The Pd impurity on the (111) surface of Cu (copper) (Fm-3m) (Pd_ad bound to the close-packed B-step with a triangular microfacet, one adatom per 7.6 Å step length, non-reconstructed (332) vicinal slab, 11.7 Å terraces) was studied in DFT (PBEsol) (remark: converged only to about 0.04 eV), where its change in work function (Φ − Φ$_{clean}$) equals -0.01 eV. The I adatom on the (0001) surface of Ru (elemental ruthenium) (P6$_{3}$/mmc) (unreconstructed vicinal (01-19) surface, close-packed B steps (triangular microfacet) alternating with A steps, mean terrace width 10.5 Å, I adsorbed in an hcp hollow site at the terrace center, bound to 3 terrace Ru atoms, one I per 8.1 Å of step length) was studied in DFT (PBEsol) (remark: converged only to about 0.04 eV), where its change in work function (Φ − Φ$_{clean}$) equals -0.18 eV. The Mn impurity on the (111) surface of Ir (iridium) (Fm-3m) (surface: vicinal (332) (unreconstructed), step: B (close-packed, triangular microfacet), terrace width: 12.5 Å, line density: 1 Mn/8.1 Å of step, site: substitutional Mn_Ir in the step edge) was studied in DFT (PBEsol) (remark: converged only to about 0.04 eV), where its change in work function (Φ − Φ$_{clean}$) equals -0.12 eV. The Mg impurity on the (110) surface of Mo (molybdenum) (Im-3m) (stepped (5 4 -1) surface without reconstruction, 11.5 Å terraces, step edges parallel to [1-11] and decorated with Mg adatoms 8.1 Å apart) was studied in DFT (PBEsol) (remark: converged only to about 0.04 eV), where its change in work function (Φ − Φ$_{clean}$) equals -0.33 eV. The In impurity on the (111) surface of Rh (metallic rhodium) (Fm-3m) (In adatom in a terrace hcp hollow of the unreconstructed stepped (332) surface, 12.3 Å terraces separated by close-packed B steps with triangular microfacets, one adatom per 8.0 Å of step) was studied in DFT (PBEsol) (remark: converged only to about 0.04 eV), where its change in work function (Φ − Φ$_{clean}$) equals -0.34 eV.